Simulation summary

Crystal & Space group & Theory & Net magnetic moment [μB/atom] \\
\hline
TiVO$_3$ & R$\bar{3}$ & WC & 0.00 \\